Task: estimate the HSE06 ΔSCF on r2SCAN+rVV10 geometries result for a Hf atom (bonded to 4 Cl, and to F and O of the surface) of intact adsorbed HfCl4 on a-Al2O3 with F coverage of 7.2 nm⁻² (areal coverage of 0.90 per square nanometer) (remark: its lab check passed, but had no case like this; one small patch, and a learned potential made the glass; the surface is metastable, as it has a lower form; its calibration, in a metal, may not carry over; at best metastable, as a reacted form is lower; less sure for a transition metal in a compound).
Answer: core-level Hf 4f7/2 binding energy (from the vacuum level of the adsorbate-free surface, calibrated to one measured line) 23.33 eV

Q: What does r2SCAN on r2SCAN+rVV10 geometries give for the reaction Si-O + H2S → Si-SH + H-O of one molecule with one Si-O bond in organosilicate glass (SiCOH) with two methyl groups to three Si (modelled as Si27C18O45H54) (at one 1.63 Å bond picked for a low transition state, with the attacked Si bonded to 3 O and 1 C, and the leaving O to 2 Si at an angle of 140° to the bond) (remark: not checked against measurements; the glass is a bond-switching model)?
A: The energy of the molecule beside the bond before it reacts (relative to the free gas and the empty glass) is -0.14 eV.

Q: What does rev-vdW-DF2 give for F-substituted tetragonal WSi2(112) (Si-terminated, one Si → F, site depth 0.5 Å) (F moves off-site on relaxation) (remark: a whole plane shifted sideways, so it may depend on the slab's size; metastable, as the impurity lies lower away from the site)?
A: The height of F above the clean surface's top atoms is 0.61 Å, the displacement of F from the lattice site is 1.90 Å, the distance from F to the nearest Si is 1.74 Å, the Bader charge of F is -0.84 e and the largest displacement of a host atom is 0.38 Å.

Task: estimate the ωB97M-V//ωB97X-D3(BJ) result for gaseous ReBr⁻ (anion of: rhenium monobromide).
Answer: ground-state spin multiplicity 6

Task: estimate the r2SCAN result for an O atom (neighbours Ga at 1.83 Å (which has 4 O), Zn at 1.95 Å (4 O), In at 2.21 Å (6 O), Zn at 2.26 Å (4 O); 2.95 Å from the defect) at an O vacancy (charge 0; the missing O was bonded to 1 In, 1 Ga and 1 Zn; nearest metals Ga at 1.6 Å, Zn at 1.8 Å, In at 2.0 Å, Zn at 3.4 Å and Ga at 3.5 Å) in amorphous In-Ga-Zn oxide (In:Ga:Zn = 1:2:1) (remark: not checked against measurements; a learned potential made the glass; with the core hole its sign may differ).
Answer: initial-state O 1s binding-energy shift (relative to its element's mean in the defect-free film) 0.03 eV and initial-state O 1s binding-energy shift (relative to the same atom without the defect) 0.23 eV

Q: What does rev-vdW-DF2//r2SCAN+rVV10 give for HCl adsorbed on hydroxylated monoclinic ZrO2(001), with 7.5 bridging OH per nm² (coverage 0.93 per nm², reacted: split into Cl (on Zr) and H (on O), 1 Cl-H bond opened) (remark: not checked against measurements; other products may be lower)?
A: The reactive adsorption energy from the gas (negative if exothermic) is -1.31 eV.

Task: estimate the rev-vdW-DF2 result for CH on Rh(111).
Answer: shortest bond from adsorbate C to surface Rh 1.97 Å and C-H bond length within the adsorbate 1.10 Å

Q: What does r2SCAN give for O at an interstitial site in low-density amorphous InGaZnO4, ρ = 5.53 g cm⁻³ (charge 0, as a peroxide ion, with O bonded to Ga at 1.86 Å, and O bonded to Zn at 2.12 Å, Zn at 2.14 Å, In at 2.22 Å) (remark: a learned potential made the glass)?
A: The O-O bond length is 1.491 Å, the highest harmonic wavenumber of the defect's atoms, with the host held is 878 cm-1 and the mean Bader charge of that O is -0.70 e.

Task: estimate the r2SCAN on r2SCAN+rVV10 geometries result for intact adsorbed OH on bare C54-TiSi2(001) (coverage 0.64 per nm²) (remark: the thin slab distorts; the surface is metastable, as it has a lower form).
Answer: work function with the adsorbate 3.72 eV

Q: What does RPBE on rescaled r2SCAN geometries give for a free-standing 0.47 nm diameter [2-1-10] nanowire of Pd2Si (space group P-62m) (8 atoms per repeat, as Pd5Si3, 300 K, current along the wire) (remark: not checked against measurements; partly reconstructed from the ideal cut; functionals differ widely on its moments)?
A: The ballistic conductance (Fermi level shifted by -0.2 eV) is 2.28 G₀, the ballistic conductance (Fermi level shifted by -0.1 eV) is 1.97 G₀, the ballistic conductance (Fermi level shifted by +0.1 eV) is 1.60 G₀ and the ballistic conductance (Fermi level shifted by +0.2 eV) is 1.45 G₀.

Q: What does optB88-vdW//rev-vdW-DF2 give for CHCCH adsorbed at the (011) face of IrSi with Si termination (axis convention b < a < c) (remark: the same calculation in rev-vdW-DF2 missed its lab check)?
A: The formation energy (against CH4(g) and H2(g)) is 4.26 eV.

Task: estimate the RPBE on r2SCAN geometries result for Cu migration by the interstitial mechanism in Nb (space group Im-3m) (remark: not checked against measurements).
Answer: solution energy at the highest saddle (against bulk Cu) 2.89 eV

Q: What does r2SCAN + spin-orbit coupling + Boltzmann transport with a constant relaxation time give for Y2Ni2In (space group P4/mbm) (r2SCAN structure) (remark: the same calculation in r2SCAN missed its lab check on Hall coefficients for a constant mean free path; a component's sign depends on the scattering that is assumed)?
A: The ordinary weak-field Hall coefficient at 295 K (negative if electron-like) (field along a) is -0.767 ×10⁻¹⁰ m³/C, the ordinary weak-field Hall coefficient at 295 K (negative if electron-like) (field along c) is -2.06 ×10⁻¹⁰ m³/C and the ordinary weak-field Hall coefficient at 295 K (negative if electron-like) (averaged over directions) is -1.20 ×10⁻¹⁰ m³/C.

Task: estimate the RPBE ΔSCF on r2SCAN+rVV10 geometries result for a surface Mo atom (bonded to 10 Mo, and to B and Cl of the adsorbate; level with the adsorbate-free surface's top heavy atom; one of 2 alike) beside the adsorbed product of the step BCl3 → BCl2* + Cl* on bare Mo(110) surface (areal coverage of 0.89 per square nanometer) (remark: its lab check passed, but had no case like this; the product may have lower forms).
Answer: core-level Mo 3d5/2 binding energy (from the Fermi level, calibrated to one measured line) 227.75 eV and core-level Mo 3d5/2 binding-energy shift (relative to the substrate's own line) -0.15 eV

Task: estimate the r2SCAN result for a Ga atom (bonded to 5 O at 1.91 to 2.07 Å) in amorphous indium gallium zinc oxide with an atomic ratio of In:Ga:Zn = 2:1:1 (defect-free quenched configuration #1) (remark: such values missed their lab check; a learned potential made the glass).
Answer: quadrupole coupling C_Q of ⁷¹Ga 13.4 MHz and field-gradient asymmetry η 0.61

Q: What does TASK on r2SCAN geometries give for In2O3 (Ia-3) doped with hydrogen to 9.5×10²⁰ cm⁻³ (2.08% of the oxygen sites) (periodically repeated neutral dopants, lattice constants fixed at the undoped r2SCAN values, no SOC) (remark: not checked against measurements)?
A: The shift of the valence band edge on doping (aligned at the host's cores) is -0.026 eV, the spectral weight kept by the valence band edge is 96 %, the share of the valence band edge on H is 0.0 %, the shift of the conduction band edge on doping (aligned at the host's cores) is 0.127 eV, the spectral weight kept by the conduction band edge is 95 % and the share of the conduction band edge on H is 2.0 %.

Q: What does r2SCAN give for a Ga atom (bonded to 4 O at 1.80 to 1.94 Å) in amorphous indium gallium zinc oxide with an atomic ratio of In:Ga:Zn = 3:1:1 (defect-free quenched configuration #2) (remark: such values missed their lab check; a learned potential made the glass)?
A: The quadrupole coupling C_Q of ⁷¹Ga is 24.6 MHz and the field-gradient asymmetry η is 0.30.

Q: What does PBEsol give for Au2Be (space group I4/mmm) (r2SCAN lattice parameters and atomic positions)?
A: The product ρλ of resistivity and mean free path (constant mean free path, along a) is 8.70 ×10⁻¹⁶ Ω m², the product ρλ of resistivity and mean free path (constant mean free path, along c) is 8.55 ×10⁻¹⁶ Ω m² and the product ρλ of resistivity and mean free path (constant mean free path, from the conductivity's mean over directions) is 8.65 ×10⁻¹⁶ Ω m².

Q: What does r2SCAN give for a C_Si-S_O pair in alpha-quartz SiO2 (space group P3221) (charge 0, atom: S with 1 C at 1.86 Å and 1 Si at 2.09 Å, part of the defect)?
A: The Bader charge of S (ground state) is -0.70 e.

Task: estimate the r2SCAN+rVV10//rev-vdW-DF2 result for the reaction SiH2Cl* → SiHCl* + H* on W(110) (remark: the same calculation in rev-vdW-DF2 missed its lab check).
Answer: activation barrier from the adsorbed reactant 0.03 eV

Q: What does r2SCAN-D4/SMD//B3LYP-D4 with 12 explicit outer waters give for the aqueous equilibrium [Ce(SO4)(H2O)7]⁺ + SO4²⁻ ⇌ [Ce(SO4)2(H2O)6]⁻ + H2O (ligand, in any protonation state: sulfate) (remark: the same calculation in ωB97M-V/SMD missed its lab check; the method's mean absolute error on like measurements is 1.9 log units; Ce's f orbital was held fixed, which can move it by several kJ/mol)?
A: The log10 of the binding constant at 25 °C is 4.9.

Q: What does ωB97M-V/C-PCM//B3LYP-D4 give for Si-H bond cleavage in SiH2(GeH3)-H (SiGe cluster model) by aqueous OH⁻ (3 additional explicit H₂O, etchant at 1 mol L⁻¹, associative reaction path) (remark: this method missed its lab check; in ωB97M-V/SMD it lies below a neighboring minimum, so is no barrier from that side)?
A: The Gibbs energy of the third transition state relative to the separated reactants (H transfer, 25 °C) is 54.7 kJ/mol.

Task: estimate the LDA result for indium-doped wurtzite GaN (8.33% of cation sites) ((0001) film, biaxial strain ε = +1%, one quasi-random cation arrangement in a Ga44In4N48 cell) (remark: not checked against measurements).
Answer: electromechanical coupling kt² 2.5 %

Q: What does r2SCAN give for interstitial Sn diffusion in 4H-SiC (path: the lowest for long-range travel within one plane, charge +2) (remark: a rival form or path lies close; not checked against measurements)?
A: The lowest principal value of the saddle's elastic dipole less the ground state's orientation average (positive if it expands the crystal) is -8.1 eV, the middle principal value of the saddle's elastic dipole less the ground state's orientation average (positive if it expands the crystal) is -2.4 eV and the highest principal value of the saddle's elastic dipole less the ground state's orientation average (positive if it expands the crystal) is 20.5 eV.